Simulation summary

a cluster of 5 silver atoms on the tungsten (110) surface with half a monolayer of oxygen ordered (2×1) in threefold hollow sites (unreacted with the surface) was studied in PBEsol (remark: the same calculation in r2SCAN+rVV10 missed its lab check; a larger cell may hold a lower, longer shape; the flat form isn't level), where its energy difference between heaped or upright and flat-lying structures (former minus latter) equals -0.25 eV.
In_4 cluster on the clean distorted cubic TaN(100) surface (unreacted with the surface) was studied in RPBE (remark: the same calculation in r2SCAN+rVV10 missed its lab check; the heaped form may be barely stable, or a saddle; a soft, vacancy-free slab, unlike the real crystal), where its energy difference between heaped or upright and flat-lying structures (former minus latter) equals 0.49 eV.
Within PBEsol, a 6-atom bismuth cluster supported on bare β-Mo2N(001) (unreacted with the surface) (remark: the same calculation in r2SCAN+rVV10 missed its lab check; a larger cell may hold a lower, longer shape) is found to have an energy difference between heaped or upright and flat-lying structures (former minus latter) of 2.01 eV.
the Sn_6 cluster on a 1T-SnS2 monolayer (unreacted with the surface) was studied in PBEsol (remark: the same calculation in r2SCAN+rVV10 missed its lab check), where its energy difference between heaped or upright and flat-lying structures (former minus latter) equals 0.04 eV.
Within RPBE, a 4-atom In cluster on Mo(110), with half a layer of O in threefold hollows (2×1) (unreacted with the surface) (remark: the same calculation in r2SCAN+rVV10 missed its lab check) is found to have an energy difference between heaped or upright and flat-lying structures (former minus latter) of 0.37 eV.
Within r2SCAN+rVV10, a 6-atom Mn cluster on TiN(111) terminated by a complete F layer at the positions of the next N layer (unreacted with the surface) (remark: this method missed its lab check; a larger cell may hold a lower, longer shape; rests on an intact structure that is metastable against reacting with the surface; an idealized termination) is found to have an energy difference between heaped or upright and flat-lying structures (former minus latter) of -1.15 eV.
a 3-atom Sb cluster on 4H-SiC(0001), with one H on each top Si atom (unreacted with the surface) was studied in PBEsol (remark: the same calculation in r2SCAN+rVV10 missed its lab check), where its energy difference between heaped or upright and flat-lying structures (former minus latter) equals 0.01 eV.
a 3-atom W cluster on bare RuAl(110) (unreacted with the surface) was studied in RPBE (remark: the same calculation in r2SCAN+rVV10 missed its lab check), where its energy difference between heaped or upright and flat-lying structures (former minus latter) equals 2.12 eV.